{"compound": "reaction Ir(EtCp)(chd)* → Ir(cyclo[CH2CHCHCHCHCH])(EtCp)* + H* on Ir(111) precovered with 7.4 O per nm²", "system": "1.61 nm² cell, chd: 1,3-cyclohexadiene", "method": "harmonic transition-state theory on optB88-vdW//rev-vdW-DF2", "remark": "the same calculation in rev-vdW-DF2 missed its lab check on clean surfaces' barriers; includes a transfer of charge that depends on the cell, and is probably overstated; an adsorbed state may be short-lived; may be too fast, as any rise to the separated fragments isn't counted", "log10 of the forward rate constant in s⁻¹ (200 °C)": 7.5, "log10 of the forward rate constant in s⁻¹ (300 °C)": 8.3, "log10 of the forward rate constant in s⁻¹ (400 °C)": 9.0}
{"compound": "4H-polytype SiC, (000-1) surface with bilayer steps, remaining dangling bonds terminated by H", "system": "reaction N2(g) → N2* (addition to dangling bonds; one N atom bonds to each site) at two neighbouring atoms of a step's edge (bare Si and bare Si), slab model with a 2.62 nm² lateral cell", "method": "r²SCAN+rVV10", "remark": "its electronic state is in doubt", "zero-point correction to the activation barrier (from the adsorbed state) [eV]": 0.00}
{"compound": "am-Al2O3 with 7.2 F per nm² of surface", "system": "reaction Al(C2H5)2* + F* + C2H6(g) → Al(C2H5)3* + HF(g) at a top Al atom (originally bonded to 2 O and 2 F), periodic surface cell, 1.11 nm² in area", "method": "rev-vdW-DF2//r²SCAN+rVV10", "remark": "not checked against measurements; a state may be metastable; one patch of a glass that a learned potential made; the surface is metastable, as it has a lower form", "reaction energy of the ligand's uptake [eV]": 3.34}
{"compound": "gas-phase reaction SbH2(OiPr) → SbH3 + Me2CO", "method": "ωB97M-V//PBE0-D3(BJ)", "remark": "not checked against measurements", "reaction enthalpy at 298 K [kJ/mol]": 46.9, "Gibbs energy of reaction at 298 K and 1 bar [kJ/mol]": 0.0, "Gibbs energy of reaction at 500 K and 1 bar [kJ/mol]": -32, "Gibbs energy of reaction at 700 K and 1 bar [kJ/mol]": -63}
{"compound": "GaAs", "space_group": "F-43m, #216", "system": "under [110] uniaxial tensile stress", "method": "r2SCAN meta-GGA", "true tensile stress (at 30% tensile strain) [GPa]": 13.6, "true tensile stress (at 32.5% tensile strain) [GPa]": 13.3}
{"compound": "amorphous Si3N4 with 4.3 NH2 and 4.3 NH per nm²", "system": "reaction Mo(C6H6)2 → Mo(C6H6)* + C6H6, 1.16 nm² cell", "method": "optB88-vdW//r²SCAN+rVV10", "remark": "not checked against measurements; its edge-sharing tetrahedra may be unusually reactive; one patch of a glass that a learned potential made; the slab has a lower form", "desorption energy of the gaseous product [eV]": 0.62}
{"compound": "α-cristobalite SiO2 cut along the (101) plane and hydroxylated to 4.9 Q³ Si–OH groups per nm²", "system": "etch step (*O)HfF3 + HF(g) → *OH + HfF4(g) (HF breaking the last Hf-O back bond; once the site has reacted with 2 HF; Hf in place of the reacting Si atom; the site also has a dative bond to *OH), simulation box with 1.63 nm² in-plane area", "method": "HSE06-D3(BJ)//r²SCAN+rVV10", "remark": "not checked against measurements; the reference surface relaxed to a lower form", "adsorption energy before reaction (negative if bound) [eV]": -0.70, "reaction energy (from the separated reactants to the separated products) [eV]": 0.97, "reaction energy (from the separated reactants to the separated products, at the best site found) [eV]": 0.86, "reaction energy (from the separated reactants to the adsorbed products, before desorption) [eV]": -0.58, "desorption energy of the gaseous product [eV]": 1.55}
{"compound": "the gas-phase ligand exchange MoO2F2 + BH3 → MoH(O)2F + BH2F", "method": "ωB97X-D3(BJ)", "Mo-H distance (new bond in the first product) [Å]": 1.70, "Mo-H Mayer bond order (new bond in the first product)": 0.93, "Hirshfeld charge on the Mo in the first product [e]": 0.97, "B-F distance (new bond in the second product) [Å]": 1.32, "B-F Mayer bond order (new bond in the second product)": 1.21, "Hirshfeld charge on the B in the second product [e]": 0.26}
{"compound": "gas-phase reaction HfCl4 + HOSiH2OSiH2OH → Hf(OSiH2OSiH2OH)Cl3 + HCl", "system": "second reactant: a molecular model of a pair of neighbouring silanols; surface modeled: silica", "method": "ωB97X-D3(BJ)", "remark": "the new group bends back onto the metal, which a surface may not allow", "Hf-O distance (new bond in the first product) [Å]": 1.93, "Hf-O Mayer bond order (new bond in the first product)": 1.04, "H-O distance (new bond in the first product) [Å]": 0.97, "H-O Mayer bond order (new bond in the first product)": 0.90, "Hirshfeld charge on the Hf in the first product [e]": 0.69}
{"compound": "bare a-InGaZnO4", "system": "C atom (bonded to 3 H and Zn, and to Zn of the surface) of intact adsorbed ZnMe2, adsorption density 0.86 nm⁻²", "method": "r²SCAN ΔSCF on r²SCAN+rVV10 geometries", "remark": "not checked against measurements; one small patch, and a learned potential made the glass; at best metastable, as a reacted form is lower", "core-level C 1s binding-energy shift (relative to C bonded to 3 H and Zn in gaseous ZnMe2) [eV]": 0.68, "initial-state part of the C 1s shift (relative to C bonded to 3 H and Zn in gaseous ZnMe2) [eV]": 2.22, "final-state (screening) part of the C 1s shift (relative to C bonded to 3 H and Zn in gaseous ZnMe2) [eV]": -1.54}
{"compound": "Ni(PF3) on δ-Ni2Si(100), Ni-terminated, in the b < a < c axis setting", "method": "rev-vdW-DF2", "net Bader charge on the adsorbate [e]": -0.16, "work function change on adsorption (one adsorbate per 1.05 nm²) [eV]": 0.25, "highest harmonic wavenumber of the adsorbate [cm-1]": 824}
{"compound": "interstitial O in amorphous In-Ga-Zn oxide (In:Ga:Zn = 5:1:6)", "system": "at a site where it rests at charge 0 as a peroxide ion, with O bonded to Zn at 2.15 Å, In at 2.26 Å, Zn at 2.45 Å, and O bonded to Zn at 2.01 Å, In at 2.23 Å, Ga at 2.32 Å", "method": "HSE06 hybrid DFT", "remark": "a learned potential made the glass; not checked against measurements, and a related check on crystals missed; a single hole may be bound too weakly; one site in one model; includes a lasting rearrangement of the glass", "transition level below conduction band (0/-1) [eV]": -0.23, "transition level below conduction band (-1/-2) [eV]": 1.08, "transition level above valence band (0/-1) [eV]": 2.34, "transition level above valence band (-1/-2) [eV]": 1.03}
{"compound": "amorphous oxide with a metal composition of In:Ga:Zn = 3:2:1", "system": "O atom (bonded to 3 In and 1 Ga; 3.94 Å from the defect) at interstitial H (charge +1; as a hydroxyl; nearest metals Ga at 2.4 Å, In at 2.6 Å, Zn at 2.6 Å, Ga at 2.8 Å and In at 3.1 Å)", "method": "LAK on r²SCAN geometries", "remark": "such values missed their lab check; a learned potential made the glass", "quadrupole coupling C_Q of ¹⁷O [MHz]": 2.42}
{"compound": "cubic In2O3", "system": "F_i-F_O, charge +1, spin 1/2, about C1 symmetry, nucleus: In with 5 O at 2.10 to 2.23 Å and 1 F at 2.16 Å, 2.23 Å from the atom with the most spin", "method": "DD-PBE0 on HSE06 geometries", "remark": "the isotropic part lacks core polarization", "isotropic ¹¹⁵In hyperfine coupling a [MHz]": -149, "axial ¹¹⁵In hyperfine coupling b (A∥ = a + 2b) [MHz]": 5.00}
{"compound": "one added water molecule (whole or as two hydroxyls) in amorphous Ga-Zn oxide (Ga:Zn = 5:1)", "system": "at a site beside a void where it rests at charge 0 as two hydroxyls, with O bonded to Ga at 1.90 Å, Ga at 1.93 Å, Zn at 2.18 Å, and O bonded to Ga at 1.89 Å, Fermi level at the conduction band minimum, against water vapour", "method": "HSE06 (relaxed in HSE06)", "remark": "a learned potential made the glass; not checked against measurements, and a related check on crystals missed; without dispersion; one site in one model; includes a lasting rearrangement of the glass", "formation energy (charge 0) [eV]": -0.59}
{"compound": "clean Si(100) surface in the p(2×2) buckled-dimer reconstruction", "system": "etch step (*Si)2(*SiCl)SiCl → (*Si)2SiCl2 + *Si (Cl moving from its neighbour; once the site has reacted with 1 Cl2), periodic surface cell, 1.18 nm² in area", "method": "transition-state theory on HSE06-D3(BJ)//r²SCAN+rVV10", "remark": "r2SCAN+rVV10 missed its lab check on barriers", "log10 of the rate constant of crossing the barrier in s⁻¹ (25 °C)": -17.9, "log10 of the rate constant of crossing the barrier in s⁻¹ (250 °C)": -4.7, "log10 of the rate constant of crossing the barrier in s⁻¹ (600 °C)": 2.4}
{"compound": "amorphous oxide with a metal composition of In:Ga:Zn = 3:1:1", "system": "O atom (bonded to 2 In and 1 Ga; 2.83 Å from the defect) at an O vacancy holding one H (charge +1; as H on metal; the missing O was bonded to 3 In and 1 Ga; nearest metals Ga at 2.0 Å, In at 2.3 Å, In at 2.4 Å, In at 2.5 Å and In at 2.9 Å)", "method": "HSE06 on r²SCAN geometries", "remark": "such values missed their lab check; a learned potential made the glass", "quadrupole coupling C_Q of ¹⁷O [MHz]": 3.15}
{"compound": "monoclinic HfO2", "space_group": "P2_1/c, #14", "system": "Co_Hf center, total magnetization (μB): 4 for q = -1, 3 for q = -2", "method": "HISS", "remark": "the host also self-traps holes; such values missed their lab check", "vertical emission energy if radiative (hole capture at charge -2) [eV]": 1.37, "vertical photoionization energy (hole release from charge -1) [eV]": 3.52}
{"compound": "amorphous TiO2 surface with an OH density of 4.1 nm⁻²", "system": "Mo(CO)6 adsorbed, 1.46 nm² of surface per supercell", "method": "optB88-vdW//r²SCAN+rVV10", "remark": "not checked against measurements; one patch of a glass that a learned potential made", "molecular adsorption energy (negative if bound) [eV]": -0.84}
{"compound": "H-passivated Si0.25Ge0.75(001)-2×1, except at the reaction site", "system": "reaction Ge2H6(g) → GeH3* + GeH3* (dissociative adsorption) at the two atoms of one dimer (bare Si and bare Si), slab model with a 2.51 nm² lateral cell", "method": "RPBE//r²SCAN+rVV10", "remark": "not checked against measurements; one random arrangement of the alloy", "adsorption energy before reaction (negative if bound) [eV]": 0.21, "reaction energy (from the separated reactants to the product, at the best site found) [eV]": -1.81}
{"compound": "freestanding 2H-WSe2 monolayer with neighboring W and Se vacancies", "method": "r²SCAN+rVV10", "remark": "not checked against measurements", "binding energy (positive if they attract) (between neutral defects) [eV]": 2.02}
{"compound": "gaseous SnMe3(OCH2CF3)", "system": "name: trimethyl(2,2,2-trifluoroethoxo)tin", "method": "r²SCAN-D4//ωB97X-D3(BJ)", "remark": "not checked against measurements; the ion is at best metastable", "anion vertical detachment energy [eV]": 1.81}
{"compound": "Ni3Al", "space_group": "Pm-3m, #221", "system": "C_i migration", "method": "r²SCAN + harmonic transition-state theory", "remark": "not checked against measurements; run without spin, though r2SCAN would give the crystal moments", "log10 of the diffusivity in m²/s (100 °C)": -43.7, "log10 of the diffusivity in m²/s (400 °C)": -26.5, "log10 of the diffusivity in m²/s (800 °C)": -18.6, "activation energy of diffusion (Arrhenius slope at 400 °C) [eV]": 2.85, "log10 of the diffusion prefactor D0 in m²/s (400 °C)": -5.2}
{"compound": "BN", "space_group": "P6_3mc, #186", "system": "(0001) I2 intrinsic stacking fault", "method": "r2SCAN meta-GGA", "expansion normal to the fault [Å]": -0.038, "step in an electron's potential energy across the fault (going towards the cation face) [eV]": -0.080}